Pt transport along the (101̄2)/[12̄10] symmetric tilt grain boundary in hexagonal close-packed Ru by DFT-r2SCAN (remark: this method missed its lab check) => migration barrier of the pair of substitutional Pt and a vacancy on Ru sites (along [1-210]) 2.62 eV, migration barrier of the pair of substitutional Pt and a vacancy on Ru sites (along [10-1-1]) 2.91 eV